First-principles data

At the r2SCAN level, the (111) facet of BaGa2Nb2O12Sr3 (P42/mcm) shows a surface formation energy of 1.4 J/m². According to r2SCAN, CuMo2O8Rb (P-3) (remark: the magnetic order is undecided) has a net spin moment of 0.2 Bohr magnetons per atom. At the r2SCAN level, Si5P3H (R3m) shows a shear modulus of 21 GPa and a Young's modulus (Y) of 51 GPa. At the HSE06+D3 level, Cu2KPS4 (I-42m) shows a formation energy of -0.6 eV atom⁻¹. At the r2SCAN level, BaNbO6SrZr (F-43m) shows a mass per unit volume of 5.99 g/cc, an energy relative to competing phases of 42 meV atom⁻¹, an atomization energy per atom of 6.61 eV atom⁻¹ and a N(EF) of 0.22 per eV per atom. According to r²SCAN+rVV10, Ca3SSeTe (Imm2) has a formation energy of -2.2 eV atom⁻¹. According to r2SCAN, the (010) surface of MnGeO4 (Cmmm) (on: cation) has an E_ads(NH3) on a metal or metalloid ion of -1.43 eV. According to r2SCAN, As8Hf4O27 (P1) has a volume of 16 Å³/atom. At the r²SCAN+U level, B8O24V7 (P1) shows a volume of 9 Å³/atom. At the r2SCAN level, the (100) facet of AlNb2Os4Sc (P4/mmm) shows a surface formation energy of 2.8 J/m². According to r2SCAN, the (110) surface of ScNiAl (Imma) (no spin) has a surface formation energy of 1.8 J/m². At the r²SCAN+rVV10 level, Ge7Si (P-43m) shows a net spin moment of 0.0 Bohr magnetons per atom. At the r²SCAN, against HSE06's band edges level, N on O's site in Ag3SO4 (Fm-3m) shows a dopant acceptor ionisation energy from the valence-band edge of 1.62 eV and a deepest defect energy level (above the VBM or below the CBM, whichever is closer) of 1.62 eV. At the the study of adsorption in the RPA (on RPBE's orbitals and structures) level, the (112) facet of Ge2Pd2Th (I4/mmm) (sites: 2) shows a ΔE_RPA(top − best non-top site) for CO of -0.01 eV. At the r2SCAN level, the (112) surface of Ru2NbGe (I4/mmm) shows a surface formation energy of 1.6 J/m². As measured, MoO3 (molybdite, orthorhombic, Pnma) has a density of 4.692 g/cm³ (294 K). As measured, MoO3 (rhombic, Pnma) has a cohesive energy of 5.5367 eV per atom (0 K). According to r2SCAN, MoO3 (I-42d) has a mass per unit volume of 3.53 g/cc, an energy relative to competing phases of 25 meV atom⁻¹ and an atomization energy per atom of 5.58 eV atom⁻¹.